crystal & case & method & remark & ⟨dNN⟩ around Pb [angstrom] & min. NN distance of Pb [angstrom] & maximum Pb–ligand bond length [angstrom] & displacement of the Pb atom from its ideal lattice site [angstrom] & average nearest-neighbor distance of the replaced atom in the undoped crystal [angstrom] \\
\hline
Pb-substituted InGaZnO4 (R3m, 11.1% of the Ga sublattice, 1.4×10²¹ cm⁻³) & crystal with Ga and Zn in separate layers, periodic array of neutral dopants, at the undoped r2SCAN lattice, site symmetry m & DFT (r2SCAN) & not checked against measurements; the cell's shape limits the site symmetry & 2.177 & 2.160 & 2.221 & 0.06 & 1.932 \\